* gaseous SiMe2Br2⁺, doublet, cation of: dibromodimethylsilane: ωB97X-D3(BJ) ZPVE 2.088 eV
* gaseous YOF, name: fluorooxoyttrium: ωB97X-D3(BJ) ZPVE 0.098 eV
* gaseous RhCl(NH2)⁺, triplet, cation of: amidochlororhodium: ωB97X-D3(BJ) ZPVE 0.723 eV, lowest vibrational frequency in the harmonic approximation 158 cm-1, maximum harmonic vibrational wavenumber 3575 cm-1
* gaseous SiCpF3⁺, doublet, cation of: (cyclopentadienyl)trifluorosilane: ωB97X-D3(BJ) ZPVE 2.547 eV
* gaseous SiF3(OSiH3)⁺, doublet, cation of: trifluoro(siloxy)silane: ωB97X-D3(BJ) ZPVE 0.970 eV
* gaseous Ti(O)H⁺, singlet, cation of: hydridooxotitanium: ωB97X-D3(BJ) ZPVE 0.233 eV
* gaseous Si2H3⁺, singlet, cation of: disilenyl radical: ωB97X-D3(BJ) ZPVE 0.591 eV, lowest vibrational frequency in the harmonic approximation 276 cm-1, maximum harmonic vibrational wavenumber 2291 cm-1
* gaseous Al(OSiH3), name: (siloxo)aluminium: ωB97X-D3(BJ) ZPVE 0.804 eV, lowest vibrational frequency in the harmonic approximation 75 cm-1, maximum harmonic vibrational wavenumber 2247 cm-1
* gaseous Mo(MeCp)(NO)⁻, quartet, anion of: (methylcyclopentadienyl)(nitrosyl)molybdenum: ωB97X-D3(BJ) ZPVE 3.211 eV
* gaseous VOBr3⁺, doublet, cation of: tribromooxovanadium: ωB97X-D3(BJ) ZPVE 0.182 eV, lowest vibrational frequency in the harmonic approximation 52 cm-1, maximum harmonic vibrational wavenumber 1219 cm-1
* gaseous RuBr(CO)4⁺, singlet, cation of: bromotetracarbonylruthenium: ωB97X-D3(BJ) ZPVE 0.967 eV
* gaseous NbCl5(AsH3)⁻, doublet, anion of: (arsine)pentachloroniobium: ωB97X-D3(BJ) ZPVE 0.850 eV
* gaseous Hf(OtBu)2⁻, doublet, anion of: bis(tert-butoxo)hafnium: ωB97X-D3(BJ) ZPVE 6.806 eV
* gaseous WF4Cl⁺, singlet, cation of: chlorotetrafluorotungsten: ωB97X-D3(BJ) ZPVE 0.322 eV, lowest vibrational frequency in the harmonic approximation 42 cm-1, maximum harmonic vibrational wavenumber 817 cm-1
* gaseous TiMeF3⁺, doublet, cation of: trifluoro(methyl)titanium: ωB97X-D3(BJ) ZPVE 1.088 eV, lowest vibrational frequency in the harmonic approximation 47 cm-1, maximum harmonic vibrational wavenumber 3215 cm-1
* gaseous SnOI, name: iodooxotin: ωB97X-D3(BJ) ZPVE 0.055 eV
* gaseous Fe(O2CH)2⁻, quartet, rearranged, anion of: bis(formato)iron: ωB97X-D3(BJ) ZPVE 1.242 eV
* gaseous OsO3F⁺, singlet, cation of: fluorotrioxoosmium: ωB97X-D3(BJ) ZPVE 0.355 eV, lowest vibrational frequency in the harmonic approximation 252 cm-1, maximum harmonic vibrational wavenumber 1143 cm-1
* gaseous AlMe2(NCO), name: (isocyanato)dimethylaluminium: ωB97X-D3(BJ) ZPVE 2.318 eV
* gaseous LaCl2(OiPr)⁻, doublet, anion of: dichloro(isopropoxo)lanthanum: ωB97X-D3(BJ) ZPVE 2.694 eV
* gaseous BCl2(OEt), name: dichloro(ethoxy)borane: ωB97X-D3(BJ) ZPVE 2.147 eV
* gaseous MgEt(NH2), name: amido(ethyl)magnesium: ωB97X-D3(BJ) ZPVE 2.396 eV
* gaseous BaF2, name: barium difluoride: ωB97X-D3(BJ) ZPVE 0.060 eV
* gaseous TaCl3(OtBu)⁺, singlet, cation of: (tert-butoxo)trichlorotantalum: ωB97X-D3(BJ) ZPVE 3.556 eV